{"formula": "YAgZn2", "sg": "Cmcm", "xc": "r²SCAN", "R(450 nm) [%]": 50, "R(550 nm) [%]": 54, "R(633 nm) [%]": 59, "R(650 nm) [%]": 62}
{"formula": "Bi2 Cd1 O6 Pt1", "sg": "R3, rhombohedral", "xc": "r²SCAN", "mn* parallel to the (001) plane [m_0]": 0.64, "electron effective mass along [001] [m_0]": 0.67}
{"formula": "C₈H₆N₄O₈", "sg": "P2₁/c, monoclinic", "xc": "r2SCAN+rVV10", "minimum carbon–hydrogen bond distance d_min [Å]": 1.08, "minimum oxygen–nitrogen bond distance d_min [Å]": 1.20, "minimum carbon–nitrogen bond distance d_min [Å]": 1.32, "minimum carbon–oxygen bond distance d_min [Å]": 1.35}
{"formula": "Fe2 In1 La1", "sg": "Pmma, orthorhombic", "xc": "r²SCAN", "volume per atom [A^3/atom]": 20.7}
{"formula": "Ga1 Ta1 V1", "sg": "Imma, orthorhombic", "xc": "r²SCAN", "ΔHf [eV/atom]": -0.28}
{"formula": "ZrMo3Fe8", "sg": "P3m1", "xc": "r²SCAN", "μ_0M_s [T]": 1.48, "spin polarization at EF [%]": 16}
{"formula": "As1 H1 Li2 S4", "sg": "Pmn2₁, orthorhombic", "xc": "r²SCAN", "band gap Eg neglecting spin-orbit coupling (r2SCAN) [eV]": 2.03}
{"formula": "N4 Ti1 V3", "sg": "Pm-3m, cubic", "xc": "r²SCAN", "Drude plasma energy ħΩ_p [eV]": 2.42, "root-mean-square Fermi velocity [×10⁵ m/s]": 2.00, "ρλ [×10⁻¹⁶ Ω m²]": 19.0}